{"compound": "cubic Fe-Rh-Zn compound FeRh2Zn", "space_group": "Fm-3m", "method": "r²SCAN", "min(E_non-FM) − EFM [meV per magnetic atom]": 68}
{"compound": "rhombohedral copper nickel manganese oxide (Cu2NiMnO6)", "space_group": "R3", "method": "r²SCAN+U", "min(E_non-FM) − EFM [meV per magnetic atom]": -25}
{"compound": "cubic iron aluminum hydride (Fe3AlH)", "space_group": "Pm-3m", "method": "r²SCAN", "min(E_non-FM) − EFM [meV per magnetic atom]": 116}
{"compound": "cubic lithium iron oxide (LiFeO2)", "space_group": "Fd-3m", "method": "r²SCAN+U", "min(E_non-FM) − EFM [meV per magnetic atom]": 2}
{"compound": "hexagonal yttrium selenide (YSe)", "space_group": "P63/mmc", "method": "r²SCAN", "min(E_non-FM) − EFM [meV per magnetic atom]": -16.5}